According to HSE12s, MgRhCuGa (F4̄3m, cubic) has a density of states within about 0.2 eV of the Fermi level of 0.347 states/eV per atom, a mean Fermi velocity of 9.303 10⁵ m/s, a shear modulus (Hill average) of 38.50 GPa, a Young's modulus (Hill average) of 105.0 GPa, an elastic constant C11 of 145.5 GPa and an elastic constant C12 of 119.8 GPa.

According to HSE06+D3, ScFBrI (R3m) has a lattice constant a of 3.826 Å, a lattice constant c of 22.52 Å, a density of 4.724 g/cm³ and a mean distance to the nearest neighbour of 2.584 Å.

According to r2SCAN+SOC, Ti₃Cu₂ (I4/mmm, tetragonal) (on the lattice of Zr3Cu2) has a density of states within about 0.2 eV of the Fermi level of 1.222 states/eV per atom.

At the hybrid DFT (HSE06) level, L12 TiPt3 (Pm-3m) (+2% uniaxial strain along [111], other dimensions held) (remark: without LO-TO splitting) shows a top optical phonon of 175 cm-1.

At the DFT (r2SCAN) level, Ga₇As₂Sb₅ (R3m, rhombohedral) (on the lattice of In7As2Sb5) shows a mean distance to the nearest neighbour of 2.737 Å and a mean distance from the Ga site to its 4 nearest neighbours of 2.786 Å.

According to DFT-PBEsol, Na₂WO₂F₄ (C2/m, monoclinic) has an energy of formation of -2.46 eV/atom.

At the PET-OMAD-S (machine-learned potential) level, MgSiAsP (I2₁2₁2₁, orthorhombic) shows a volume of 22.0 Å³/atom.

According to DFT (LDA), NaCeS₂ (R3̄m, rhombohedral) (on the lattice of NaCeSe2) (remark: without LO-TO splitting) has a top optical phonon of 227 cm-1.

According to rVV10, H₃SBr (R3m, rhombohedral) (+3% uniaxial strain along [1-100]) has an energy relative to the unstrained cell of 0.910 meV/atom and a uniaxial stress, positive in tension of 0.694 GPa.

According to DFT (r2SCAN), BeAl₂Te₃Se (P1, triclinic) (-3% uniaxial strain along [100]) has a lowest optical phonon at the zone centre (negative if imaginary) of 77.35 cm⁻¹, a mean electronic relative permittivity of 6.826 and a long-wavelength refractive index (mean over directions) of 2.613.

According to DFT (r2SCAN), InGaMgO₄ (Imma, orthorhombic) has an energy of formation of -2.22 eV/atom.

At the DFT-PBEsol level, Lu₆WS₁₂ (R3̄, rhombohedral) shows a hole mass (harmonic mean over directions) of 0.447 m_e, an elastic constant C11 of 96.07 GPa, an elastic constant C12 of 75.04 GPa, an elastic constant C13 of 44.98 GPa and an elastic constant C33 of 106.9 GPa.